First-principles data

According to MACE-MPA-0 (machine-learned potential), MgCd3Te4 [P3m1] (uniaxial [11-20] strain of +1%) has an energy relative to the unstrained cell of 0.358 meV/atom and a uniaxial stress, positive in tension of 0.315 GPa.

At the PET-OMat-S (machine-learned potential) level, wurtzite GaSb [P63mc] (-2% biaxial strain in the (10-10) plane) shows an energy relative to the unstrained cell of 7.375 meV/atom and a mean in-plane stress, positive in tension of -2.003 GPa.

At the PBE+D3(BJ) level, Sn2PtS5Se [P3m1] (-0.5% uniaxial strain along [0001]) shows an energy relative to the unstrained cell of 0.104 meV/atom and a uniaxial stress, positive in tension of -0.139 GPa.

At the PBEsol level, L12 PtAu3 (under uniaxial strain of +1% in the [111] direction, other dimensions fixed) shows an energy relative to the unstrained cell of 1.200 meV/atom and a uniaxial stress, positive in tension of 2.428 GPa.